DFT results

At the vdW-DF-C09 level, a neutral Pd antisite on the In site (next to 12 Pd) in Pd₇In₃ (C2/m) (simulation box of 30 atoms) shows a D(E) averaged from about 0.4 eV below to about 0.4 eV above EF of 0.485 states/eV per atom.
According to r2SCAN-L, a neutral Se vacancy defect (next to 1 Sn, 1 Ti and 1 Zr) in ZrTi₂SnSe₈ (C2/m) (simulation box of 36 atoms) has a D(E) averaged from about 0.4 eV below to about 0.4 eV above EF of 0.187 states/eV per atom.
At the DFT-LDA level, a neutral Ta vacancy defect (site 1 of 5) in Ta₅W₂VC₈ (Cm) (simulation box of 48 atoms) shows a D(E) averaged from about 0.4 eV below to about 0.4 eV above EF of 0.351 states/eV per atom.
According to GGA-PBEsol, ordered CaIn₀.₅Ga₀.₅P (P4mm) has a D(E) averaged from about 0.4 eV below to about 0.4 eV above EF of 0.297 states/eV per atom.
At the HSE06 hybrid DFT level, a substitutional Y impurity at the La site in La₂RuNi₃ (R3̄m) (site fraction 1/8) shows a D(E) averaged from about 0.4 eV below to about 0.4 eV above EF of 0.539 states/eV per atom.
According to r2SCAN meta-GGA, Nb5Ga4 (P63/mcm) has a D(E) averaged from about 0.4 eV below to about 0.4 eV above EF of 0.448 states/eV per atom.
According to GGA-PBEsol, a substitutional Ni impurity at the Pd site in ScPdAuCu (I4̄m2) (site fraction 1/8) has a D(E) averaged from about 0.4 eV below to about 0.4 eV above EF of 0.366 states/eV per atom.
At the HSE06 hybrid DFT level, a substitutional Sb impurity at the Sn site in RhSn₂ (Fm3̄m) (site fraction 1/16) shows a D(E) averaged from about 0.4 eV below to about 0.4 eV above EF of 0.288 states/eV per atom.
According to r2SCAN meta-GGA, Ru₃GeSi₂ (P4/mmm) has a D(E) averaged from about 0.4 eV below to about 0.4 eV above EF of 0.148 states/eV per atom.
At the HISS level, Au₃Sn₂Bi₂ (C2/m) shows a D(E) averaged from about 0.4 eV below to about 0.4 eV above EF of 0.312 states/eV per atom.
At the GGA-PBEsol level, Mg₆Zr₃Sc₅ (Amm2) shows a D(E) averaged from about 0.4 eV below to about 0.4 eV above EF of 0.847 states/eV per atom.
At the r2SCAN+SOC level, NbRu2Al (Fm-3m) shows a D(E) averaged from about 0.4 eV below to about 0.4 eV above EF of 0.080 states/eV per atom.
At the r2SCAN+SOC level, SrMg₆In₂ (P4/mmm) shows a D(E) averaged from about 0.4 eV below to about 0.4 eV above EF of 0.383 states/eV per atom.
At the mBEEF level, a substitutional Hf impurity at the Ba site in BaLaSi₂ (P2₁/m) (site fraction 1/8) shows a D(E) averaged from about 0.4 eV below to about 0.4 eV above EF of 0.625 states/eV per atom.
At the optB88-vdW level, a neutral Al vacancy defect (site 2 of 2) in TiAl₂ (P6₃/mmc) (simulation box of 36 atoms) shows a D(E) averaged from about 0.4 eV below to about 0.4 eV above EF of 0.659 states/eV per atom.
According to r2SCAN meta-GGA, a substitutional Pd impurity at the Ir site in IrAl₃ (P6₃/mmc) (doped with 12.5% palladium) has a D(E) averaged from about 0.4 eV below to about 0.4 eV above EF of 0.216 states/eV per atom.